PBEsol predicts that Ba2Ir2Al7In (P2/m) has a formation energy of -0.46 eV/atom.
r²SCAN predicts that TaAlB (Cmcm) has a formation energy of -0.55 eV/atom.
PET-MAD-S 1.6 (machine-learned potential) gives ordered Rb0.5K0.5Au (Amm2) a formation energy of -0.30 eV/atom.
MS-B86bl predicts that PbFrCO3F (P-6m2) (remark: doubtful: it includes the strain energy of another functional's geometry) has a formation energy of -1.63 eV/atom.